compound; case; theory; B-H internuclear distance for the bond broken in going from reactants to products [angstrom]; B–H Mayer BO (bond cleaved in the reaction); r_Nb–H (bond formed during the reaction) [angstrom]; Nb-H MBO (bond formed on reaction); r_B–N (bond formed during the reaction) [angstrom]; B-N MBO (bond formed on reaction)
reactant complex of the gas-phase addition Nb((CH3)3CN)(N(CH3)2)3 + BH3 → NbH(BH2NC(CH3)3)(N(CH3)2)3; calculated as a singlet; ωB97X-D3(BJ); 1.26; 0.77; 2.15; 0.19; 3.65; 0.00